DFT results

Compound	Space group	Method	Remark	Highest-frequency Γ mode without LO–TO splitting [cm^-1]
TlSbF6	C2/m	PBEsol	without LO-TO splitting	611
tetragonal YZnRhGe2	No. 119	SevenNet-0 (machine-learned potential)	without LO-TO splitting	210
orthorhombic YScNi2Zn	No. 44	MACE-MPA-0 (machine-learned potential)	without LO-TO splitting	212
Hf2MnRh	P4/mmm	r2SCAN	without LO-TO splitting	262
rhombohedral InGa3BP5	No. 160	PBEsol	without LO-TO splitting	717
orthorhombic HfCo6Zn5	No. 65	PBEsol	without LO-TO splitting	275
monoclinic La8AgGa2	No. 12	PBEsol	without LO-TO splitting	144
rhombohedral LaPdAg2In4	No. 166	PBEsol	without LO-TO splitting	156
tetragonal CoPt2Cu	No. 139	PET-OMat-S (machine-learned potential)	without LO-TO splitting	218
monoclinic Fe2Pd8Ag	No. 12	MACE-MPA-0 (machine-learned potential)	without LO-TO splitting	203
trigonal Cd3ZnS2Te2	No. 156	MACE-MPA-0+D3(BJ) (machine-learned potential)	without LO-TO splitting	273
hexagonal CaAuAs	No. 186	r2SCAN	doubtful; without LO-TO splitting	208
monoclinic SrCa4Au2	No. 11	PBEsol	without LO-TO splitting	244
monoclinic Ti6CN2O3	No. 12	PBEsol	without LO-TO splitting	739
orthorhombic Ag2Au2AsF	No. 43	PBEsol	without LO-TO splitting	263
Ni2Sn2Sb	P21/m	PBEsol	without LO-TO splitting	228
tetragonal V3W3N4	No. 99	PBEsol	without LO-TO splitting	644
tetragonal BaMgPtGe2	No. 119	SevenNet-0 (machine-learned potential)	without LO-TO splitting	245
tetragonal Fr2MgF4	No. 139	PBEsol	without LO-TO splitting	463
Mg2HgZn2Se5	R3m	PET-OMat-S (machine-learned potential)	without LO-TO splitting	312
TiWN	I41md	PBEsol	without LO-TO splitting	650
tetragonal Sc4CSn2	No. 139	PET-MAD-S 1.6 (machine-learned potential)	without LO-TO splitting	514
orthorhombic Ti5In	No. 65	PBEsol	without LO-TO splitting	258
tetragonal Sc5Pd4Al	No. 123	PBEsol	without LO-TO splitting	295
monoclinic W2Mo3S9Se	No. 8	rVV10	without LO-TO splitting	428
monoclinic RhTeBr	No. 12	PET-OMAD-S+D3(BJ) (machine-learned potential)	doubtful: it relaxed to a cell whose proportions differ from the given one's by over 8%; without LO-TO splitting	253
tetragonal hafnium germanate	No. 125	PBEsol	without LO-TO splitting	790
monoclinic In2SnBr2I2	No. 12	PET-OMat-S (machine-learned potential)	without LO-TO splitting	112
La2PtCuGe4	Amm2	PET-MAD-S 1.6 (machine-learned potential)	without LO-TO splitting	220
tetragonal CaMgGe	No. 129	PBEsol	without LO-TO splitting	282
tetragonal ordered Sr0.5Ca0.5Ag	No. 123	PBEsol	without LO-TO splitting	173
monoclinic PtAg3	No. 12	PBEsol	without LO-TO splitting	192